crystal & space group & system & theory & remark & isotropic hfcc a(³¹P) [MHz] & ³¹P anisotropic hyperfine coupling constant b (A∥ = a + 2b) [MHz] \\
\hline
ZrSiO4 & I41/amd & P on Si's site next to a vacancy of O, charge 0, spin 1/2, about Cs symmetry, nucleus: P with 3 O at 1.60 to 1.63 Å, part of the defect, 3.08 Å from the atom with the most spin & r2SCAN on HSE06 geometries & the isotropic part lacks core polarization & 952 & 26.2 \\
zinc-blende InP & F-43m & Ga on P's site, charge +3, spin 1/2, about Cs symmetry, nucleus: P with 4 In at 2.51 to 2.58 Å, 4.52 Å from the atom with the most spin, mean of 2 alike & r2SCAN on HSE06 geometries & this charge is never the stable one; the isotropic part lacks core polarization & 44.2 & 16.9 \\
HfSiO4 & I41/amd & P–Y complex (P_Si–Y_Hf), charge -1, spin 1/2, about C1 symmetry, nucleus: P with 4 O at 1.58 to 1.68 Å, part of the defect and with the most spin & r2SCAN on HSE06 geometries & this charge is never the stable one; the isotropic part lacks core polarization & 2841 & 132 \\
zincblende GaP & - & Mg–Mg complex (Mg_Ga–Mg_Ga), charge -1, spin 1/2, about C2v symmetry, nucleus: P with 2 Ga at 2.30 to 2.31 Å and 2 Mg at 2.49 to 2.50 Å, with the most spin & HSE06 & probably depends on the cell's size; the isotropic part lacks core polarization & 55.6 & 127 \\
β-Si3N4 & P63/m & Mg on Si's site next to P on Si's site, charge 0, spin 1/2, about C1 symmetry, nucleus: P with 4 N at 1.57 to 1.69 Å, part of the defect, 3.56 Å from the atom with the most spin & DD-PBE0 on HSE06 geometries & the isotropic part lacks core polarization & -4.77 & 0.85 \\
alpha-GaN & - & Mg–P complex (Mg_Ga–P_N), charge 0, spin 1/2, about C3v symmetry, nucleus: P with 3 Ga at 2.23 Å and 1 Mg at 2.49 Å, part of the defect and with the most spin & r2SCAN on HSE06 geometries & the isotropic part lacks core polarization & 206 & 192 \\